LiMgInS3 (#44); r2SCAN+rVV10; modulus of rigidity (G): 47 GPa; modulus of elasticity in tension: 113 GPa